Simulation summary

Compound, Space group, System, Theory, ΔEf [eV/atom]
K₂MgH₂F₂, "I4/mmm, #139", -, DFT (PBEsol), -1.7
InSbSeTe₂, "R3m, #160", "2D sheet, 1 layer", MACE-MPA-0+D3(BJ) (machine-learned potential), -0.2